DFT results

At the r2SCAN level, As substituting for Si at the Σ3 (111)[1-10] symmetric tilt grain boundary in diamond-cubic Si (substituting on the most compressed Si site, charge 0, one solute atom per 1.16 nm²) (remark: not checked against measurements; a carrier is delocalized, so it depends on the cell's size) shows a segregation energy from a substitutional site in bulk Si (negative if bound) of -0.04 eV.